Computed values

Compound	System	Method	Remark	Result
the reaction SiH2Cl2* → SiH2Cl* + Cl* on Si-terminated NbSi2(10-12) precovered with 13.7 Si per nm²	1.53 nm² cell	RPBE//rev-vdW-DF2	the surface itself rearranges; the layer has a lower arrangement that the search missed	reverse activation energy relative to the separately adsorbed products 1.93 eV
reaction SiCl4* → SiCl3* + Cl* on Si-terminated NiSi2(111) precovered with 5.2 Cl per nm²	1.15 nm² of surface per periodic cell	RPBE//rev-vdW-DF2	-	reverse activation energy relative to the separately adsorbed products 1.37 eV; Ea,app (from the gas-phase reactant) 1.94 eV
reaction Ru(dmpd)* → Ru* + dmpd* on Ru(10-15) precovered with 13.3 O per nm²	1.35 nm² cell, dmpd: 2,4-dimethylpentadienyl	r2SCAN+rVV10//rev-vdW-DF2	the same calculation in rev-vdW-DF2 missed its lab check on clean surfaces' barriers; the layer rearranges into a higher form than its reference, and a lower one may exist; the surface itself rearranges; the search may have missed a lower arrangement of the layer; only an estimate, as no saddle converged	reverse activation energy relative to the separately adsorbed products 2.61 eV
HCOOH(ads) → CHOH(ads) + O(ads) on Ir(111) at a CO precoverage of 7.8 nm⁻²	1.03 nm² of surface per periodic cell	rev-vdW-DF2	this method missed its lab check on clean surfaces' barriers; the layer rearranges into a higher form than its reference, and a lower one may exist; the barrier may be too high, as the path starts above the reactants' lowest state	reverse activation energy relative to the separately adsorbed products 0.77 eV
step H2O* + Cl* → HCl* + OH* on Mo(110) with a preadsorbed Cl coverage of 5.3 nm⁻²	1.12 nm² of surface per periodic cell	RPBE//rev-vdW-DF2	an adsorbed state may be short-lived; the saddle has no imaginary mode on a rigid slab; the layer rearranges into a higher form than its reference, and a lower one may exist	reverse activation energy relative to the separately adsorbed products 0.11 eV
the reaction SiH2I2* → SiHI2* + H* on Ni/Si-terminated NiSi(111) precovered with 8.6 CO per nm²	1.16 nm² cell	optB88-vdW//rev-vdW-DF2	the same calculation in rev-vdW-DF2 missed its lab check on clean surfaces' barriers; the surface itself rearranges; the layer rearranges into a higher form than its reference, and a lower one may exist; the barrier may be too low, as DFT didn't follow the whole path	reverse activation energy relative to the separately adsorbed products 1.64 eV; Ea,app (from the gas-phase reactant) 1.42 eV
transfer of one hydrogen atom from AlH(CH3)2* to the surface, leaving Al(CH3)2*, on CoAl(110) (Al/Co-terminated, 6.6 preadsorbed CH3/nm²)	0.91 nm² of surface per periodic cell	optB88-vdW//rev-vdW-DF2	the same calculation in rev-vdW-DF2 missed its lab check on clean surfaces' barriers; the layer rearranges into a higher form than its reference, and a lower one may exist; an adsorbed state may be short-lived	reverse activation energy relative to the separately adsorbed products 0.07 eV
SiHCl3* dissociation into SiHCl2* and Cl* on Si-terminated TaSi2(10-12) with 7.9 preadsorbed Br atoms per nm²	1.53 nm² of surface per periodic cell	rev-vdW-DF2	this method missed its lab check on clean surfaces' barriers; the surface itself rearranges; the layer rearranges into a lower form than its reference; the layer rearranges into a higher form than its reference, and a lower one may exist; the layer has a lower arrangement that the search missed; may include a further rebuilding of the surface; only an estimate, as no saddle converged	reverse activation energy relative to the separately adsorbed products 1.30 eV
the reaction SiH3CH3* → SiH2CH3* + H* on Si-terminated IrSi(011) (axes b < a < c) precovered with 5.1 F per nm²	1.57 nm² cell	rev-vdW-DF2	this method missed its lab check on clean surfaces' barriers	reverse activation energy relative to the separately adsorbed products 1.70 eV
reaction H2* → 2 H* on Ru/Si-terminated CsCl-type RuSi(110) precovered with 8.2 Cl per nm²	0.97 nm² of surface per periodic cell	rev-vdW-DF2	this method missed its lab check on clean surfaces' barriers; the surface itself rearranges; the layer rearranges into a lower form than its reference; the layer has a lower arrangement that the search missed; the search may have missed a lower arrangement of the layer	reverse activation energy relative to the separately adsorbed products 0.39 eV